At the r2SCAN level, Fe3Pt12Cu (P4/mmm) (remark: not the ground state) shows a volume of 14.6 Å³/atom.